DFT results

PBE0-D3(BJ) on r2SCAN+rVV10 geometries run on amorphous ZrSiO4 network, one Kr atom (remark: not checked against measurements; a learned potential made the glass) finished: solution energy at the lowest site (from the free gas, negative if bound, median over 5 cells) = 0.53 eV
r2SCAN on r2SCAN+rVV10 geometries run on amorphous La2Si2O7 network, one He atom (remark: not checked against measurements; a learned potential made the glass) finished: solution energy at the lowest site (from the free gas, negative if bound, median over 5 cells) = 0.08 eV